Compound  Symmetry  Theory  Result
orthorhombic VCr$_{2}$C$_{2}$  Cmcm  r2SCAN  largest atomic moment 1.83 μB; magnetisation 0.00 T; size of the spin polarisation at Fermi level 0.00 %; lead of parallel spins over the best other order -117 meV per magnetic atom
orthorhombic Li$_{12}$Ba$_{6}$Fe$_{6}$InAl$_{5}$As$_{16}$P$_{2}$  Pmm2  r2SCAN  largest atomic moment 2.84 μB; magnetisation 0.00 T; size of the spin polarisation at Fermi level 0.00 %; lead of parallel spins over the best other order -351 meV per magnetic atom
FeCrTe5  P21/c  r2SCAN+rVV10  largest atomic moment 3.08 μB; magnetisation 0.00 T; lead of parallel spins over the best other order -28 meV per magnetic atom
tetragonal TcMn$_{4}$Os$_{5}$  P4/mmm  PBEsol  largest atomic moment 2.03 μB; magnetisation 0.00 T; size of the spin polarisation at Fermi level 0.00 %; lead of parallel spins over the best other order -115 meV per magnetic atom
C4 Mn4 Y1  I4/m  r2SCAN  largest atomic moment 2.08 μB; magnetisation 0.18 T; size of the spin polarisation at Fermi level 17 %; lead of parallel spins over the best other order -50 meV per magnetic atom
TaVPt6  P4/mmm  r2SCAN  largest atomic moment 1.54 μB; magnetisation 0.00 T; size of the spin polarisation at Fermi level 0.00 %; lead of parallel spins over the best other order -21 meV per magnetic atom
rhombohedral Ba$_{4}$Mo$_{2}$TcO$_{12}$  R$\bar{3}$m  HSE06  largest atomic moment 1.69 μB; magnetisation 0.00 T; lead of parallel spins over the best other order -28 meV per magnetic atom
monoclinic MnIr$_{2}$O$_{5}$  Cc  r2SCAN+U  largest atomic moment 3.59 μB; magnetisation 0.45 T; size of the spin polarisation at Fermi level 17 %; lead of parallel spins over the best other order 5 meV per magnetic atom
monoclinic CaCu$_{3}$O$_{4}$  P2/m  r2SCAN+U  largest atomic moment 0.63 μB; magnetisation 0.00 T; lead of parallel spins over the best other order -21.1 meV per magnetic atom
tetragonal Ni$_{2}$NbO$_{5}$  I4mm  r2SCAN+U  largest atomic moment 1.45 μB; magnetisation 0.00 T; size of the spin polarisation at Fermi level 0.00 %; lead of parallel spins over the best other order -7 meV per magnetic atom
hexagonal Fe$_{5}$In$_{3}$O$_{12}$  P6$_{3}$/mmc  r2SCAN+U  largest atomic moment 4.06 μB; magnetisation 0.00 T; lead of parallel spins over the best other order -195 meV per magnetic atom
monoclinic La$_{2}$NiSnO$_{6}$  P2$_{1}$/c  HSE06  largest atomic moment 1.72 μB; magnetisation 0.00 T; lead of parallel spins over the best other order -4 meV per magnetic atom